Computed values

When FeGeOTe in P2₁2₁2₁ is calculated with r²SCAN, the formation energy is -0.53 eV per atom.
We ran r²SCAN on VPd₃ in I4/mmm and found that its formation energy is -0.28 eV per atom.
We ran r²SCAN on LiTl in Cmce and found that its formation energy is -0.16 eV per atom. Experimentally, LiTl (B2, Pm-3m) has a formation enthalpy of -53.6 kJ/mol.
When V₆MoCr in Cmmm is calculated with r²SCAN, the formation energy is -0.02 eV per atom.
We ran r²SCAN+rVV10 on NbV₂Te₆ in C2/m and found that its formation energy is -0.47 eV per atom.
When La₂Rh₆B in Fm3̄m is calculated with r²SCAN, the formation energy is -0.62 eV per atom.
When Tl₃OCl in P6₃/mmc is calculated with r²SCAN+rVV10, the formation energy is -0.86 eV per atom.
We ran r²SCAN on ScPt₅Sb in P4/mmm and found that its formation energy is -0.82 eV per atom.
We ran r²SCAN on BaIr2Ga9 in P6/mmm and found that its formation energy is -0.47 eV per atom.
We ran r²SCAN on AgIn(BF4)2 in P-3 and found that its formation energy is -2.60 eV per atom.
When Na₂Ag₂ThS₄ in C2/m is calculated with r²SCAN, the formation energy is -1.27 eV per atom.
When CaHfZn17 in R3m is calculated with r²SCAN, the formation energy is -0.17 eV per atom.
When CdCr₂PaO₈ in I4̄m2 is calculated with r²SCAN+U, the formation energy is -2.35 eV per atom.
When La12Co6In in Im-3 is calculated with r²SCAN, the formation energy is -0.08 eV per atom.
We ran r²SCAN on Ba₆RhCuAu₂ in R3 and found that its formation energy is -0.36 eV per atom.
We ran r²SCAN on ZrZn₃ in Pmmn and found that its formation energy is -0.30 eV per atom.
When PdAuGa in P6̄2m is calculated with r²SCAN, the formation energy is -0.44 eV per atom.
We ran r²SCAN on ZrTaSi2As2 in P4mm and found that its formation energy is -0.69 eV per atom.
When TiNb2Ga2 in P4/mbm is calculated with r²SCAN, the formation energy is -0.44 eV per atom.
When BaPdAg in C2/m is calculated with r²SCAN, the formation energy is -0.40 eV per atom.
When Y₆Co₂Te in Immm is calculated with r²SCAN, the formation energy is -0.32 eV per atom.
When Ag₅ZnAl₂ in Pbam is calculated with r²SCAN, the formation energy is -0.03 eV per atom.
When C₁₆H₁₂N₂NiO₈S₄ in P1̄ is calculated with r²SCAN+rVV10, the formation energy is -0.40 eV per atom.
When La₄GaSe₂S in P2/m is calculated with r²SCAN+rVV10, the formation energy is -1.90 eV per atom.
We ran r²SCAN+rVV10 on C₈H₁₄K₂O₁₂ in P2₁/c and found that its formation energy is -0.99 eV per atom.
We ran r²SCAN+rVV10 on Na₂CaI₂Br₂ in C2/m and found that its formation energy is -1.77 eV per atom.
When C16H28N6O16U2 in P-1 is calculated with r²SCAN+rVV10, the formation energy is -0.67 eV per atom.
When SrCaAgGa in F-43m is calculated with r²SCAN, the formation energy is -0.32 eV per atom.
We ran r²SCAN on K₂PaF₆ in P6̄2m and found that its formation energy is -3.73 eV per atom.
We ran r²SCAN on Zr₈ZnSn₂ in C2/m and found that its formation energy is -0.26 eV per atom.
We ran r²SCAN on CoPdPt₂ in P4/mmm and found that its formation energy is -0.13 eV per atom.
We ran r²SCAN+rVV10 on Rb₂MgU₂Se₆ in C2/m and found that its formation energy is -1.54 eV per atom.